| formula | system | method | remark | result |
|---|---|---|---|---|
| Si(100)-(2×1), with one H on each dimer atom | butylphosphonic acid adsorbed, 1.18 nm² cell | r2SCAN+rVV10 | - | supercell dipole moment change due to adsorption, positive when the positive end points to the vacuum 0.19 e Å; ZPE correction to the adsorption energy 0.03 eV; harmonic adsorption entropy at 250 °C and 1 bar -201 J/(mol K) |
| bare Cu(111) | H2O adsorbed on a full inhibitor layer of HCOOH (bound by HCOOH → CHO2* + ½ H2; 6.7 per nm²), 1.48 nm² cell | r2SCAN+rVV10 | includes a rearrangement of the surface | supercell dipole moment change due to adsorption, positive when the positive end points to the vacuum 0.01 e Å; work-function shift on adsorption 0.00 eV; ZPE correction to the adsorption energy 0.15 eV; harmonic adsorption entropy at 250 °C and 1 bar -164 J/(mol K) |
| amorphous SiO2 surface bearing 4.1 OH groups per nm² | RuO4 adsorbed, 1.45 nm² cell | r2SCAN+rVV10 | one patch of a glass that a learned potential made; the slab has a lower form | supercell dipole moment change due to adsorption, positive when the positive end points to the vacuum 0.02 e Å; ZPE correction to the adsorption energy 0.02 eV; harmonic adsorption entropy at 250 °C and 1 bar -138 J/(mol K) |
| β-Si3N4(0001) with 6.0 OH and 6.0 NH per nm², carrying the product of O-H* + Ru(EtCp)2 → O-Ru(EtCp)* + EtCpH | H2 adsorbed, 1.50 nm² cell | r2SCAN+rVV10 | includes a rearrangement of the surface; the slab has a lower form | supercell dipole moment change due to adsorption, positive when the positive end points to the vacuum 0.52 e Å; ZPE correction to the adsorption energy 0.14 eV; harmonic adsorption entropy at 250 °C and 1 bar -117 J/(mol K) |
| hydroxylated monoclinic ZrO2(-111), with 4.5 bridging OH per nm² | acetic acid adsorbed, 1.33 nm² cell | r2SCAN+rVV10 | includes a rearrangement of the surface | supercell dipole moment change due to adsorption, positive when the positive end points to the vacuum 0.10 e Å; ZPE correction to the adsorption energy -0.03 eV; harmonic adsorption entropy at 250 °C and 1 bar -169 J/(mol K) |
| clean molybdenum (110) surface | MoO2Cl2 adsorbed, 1.12 nm² cell | r2SCAN+rVV10 | a structure isn't fully relaxed; the adsorbed molecule has a nearly broken bond | supercell dipole moment change due to adsorption, positive when the positive end points to the vacuum 0.09 e Å; work-function shift on adsorption -0.19 eV; ZPE correction to the adsorption energy -0.02 eV; harmonic adsorption entropy at 250 °C and 1 bar -190 J/(mol K) |
| amorphous Ta2O5 (4.7 OH per nm²) with Ru(tmm)(CO)3 chemisorbed as O-Ru(CO)3(tmm·H)* via H transfer from O-H* to the tmm ligand | H2 adsorbed, 1.27 nm² cell | r2SCAN+rVV10 | one patch of a glass that a learned potential made; the slab has a lower form | supercell dipole moment change due to adsorption, positive when the positive end points to the vacuum 0.11 e Å; ZPE correction to the adsorption energy 0.05 eV; harmonic adsorption entropy at 250 °C and 1 bar -68 J/(mol K) |
| clean tungsten (110) surface | trichloro(propyl)silane adsorbed, 1.13 nm² cell | r2SCAN+rVV10 | - | supercell dipole moment change due to adsorption, positive when the positive end points to the vacuum 0.58 e Å; work-function shift on adsorption -0.93 eV; ZPE correction to the adsorption energy -0.02 eV; harmonic adsorption entropy at 250 °C and 1 bar -184 J/(mol K) |